Simulation summary

## PdSc₃H₄ (P4/mmm)
r2SCAN results
mass that the first step gives off as H2: 0.82 %